compound  case  method  remark  result
a-SiO2 slab with 4.1 surface OH per nm²  tricarbonyl(trimethylenemethane)ruthenium adsorbed on a full inhibitor layer of HCOOH (bound by HCOOH + OH* → CHO2* + H2O; 4.1 per nm²), less one molecule per cell,, 1.45 nm² periodic slab model  r2SCAN+rVV10  one patch of a glass that a learned potential made; the slab has a lower form  nearest-neighbour distance from the molecule's H to inhibitor O 2.60 Å; h(Ru) of the precursor above the uppermost heavy atom of the unperturbed layer 1.2 Å; net molecular charge in the adsorbed state (Bader partitioning) 0.00 e
a-Si3N4 with 4.3 NH2/nm² and 4.3 NH/nm²  dimethylbis(methylcyclopentadienyl)hafnium adsorbed on a full inhibitor layer of acetic acid (bound by AcOH + NH2* → C2H3O2* + NH3; 4.3 per nm²), 1.16 nm² periodic slab model  r2SCAN+rVV10  one patch of a glass that a learned potential made; the slab has a lower form  nearest-neighbour distance from the molecule's H to inhibitor O 2.40 Å; h(Hf) of the precursor above the uppermost heavy atom of the unperturbed layer 2.1 Å; net molecular charge in the adsorbed state (Bader partitioning) 0.02 e